Calculated properties

Zn7CdP16 (space group Pc, No. 7) | r²SCAN+rVV10 | shear modulus 44 GPa | Young's modulus 112 GPa
ZrW2O8 (space group P213) | r²SCAN+rVV10 | shear modulus 31 GPa | Young's modulus 85 GPa
AgCu4O5 (space group I4/m) | r²SCAN+rVV10 | shear modulus 36 GPa | Young's modulus 99 GPa
Zn3MgSrSe5 (space group P213, No. 198) | r²SCAN+rVV10 | shear modulus 22 GPa | Young's modulus 58 GPa
Pt3Ga2Si4 (space group Imm2) | r²SCAN | shear modulus 34 GPa | Young's modulus 94 GPa
Hf4SiN2 (space group Cmcm, No. 63) | r²SCAN | shear modulus 109 GPa | Young's modulus 277 GPa
Pt6Pd2Hf (space group P-31m, No. 162) | r²SCAN | shear modulus 75 GPa | Young's modulus 204 GPa
Sc4YCaO8 (space group Pmn21, No. 31) | r²SCAN | shear modulus 91 GPa | Young's modulus 231 GPa
VCs3Te4 (space group Pnma, No. 62) | r²SCAN+rVV10 | shear modulus 5 GPa | Young's modulus 14 GPa
Pb3Ca2O8 (space group C2/m, No. 12) | r²SCAN | shear modulus 38 GPa | Young's modulus 101 GPa
AlIn3As4 (space group P-43m, No. 215) | r²SCAN+rVV10 | shear modulus 32 GPa | Young's modulus 82 GPa
MoW2Ta (space group Fm-3m, No. 225) | r²SCAN | shear modulus 121 GPa | Young's modulus 318 GPa
Al2TaLi (space group P4/mmm, No. 123) | GGA-PBEsol | shear modulus 63 GPa | Young's modulus 153 GPa
Zr2Zn3 (space group I4/mmm) | r²SCAN | shear modulus 40 GPa | Young's modulus 106 GPa
Y9Bi5O5 (space group P4/n) | r²SCAN+rVV10 | shear modulus 42 GPa | Young's modulus 108 GPa
CdBaS2 (space group Pnma, No. 62) | r²SCAN+rVV10 | shear modulus 23 GPa | Young's modulus 60 GPa